First-principles data

Crystal	Space group	Method	Result
monoclinic Bi2O11Ti4	C2/m	DFT (r2SCAN)	depth of the self-trapped hole's level 0.91 eV; hole self-trapping energy 0.17 eV; depth of the level of a hole self-trapped on O 0.91 eV
BaS2	C2/c	r2SCAN+rVV10	depth of the self-trapped hole's level 0.60 eV; hole self-trapping energy 0.21 eV